[PBE+D3] ZnTe (space group P6222), neutral Zn vacancy (VZn), 24-atom cell: calculated widest gap near the Fermi level = 0.578 eV, calculated gap between filled and empty levels = 0.000 eV [expt.: undoped ZnTe (F-43m): band gap = 2.2 eV (approximate)]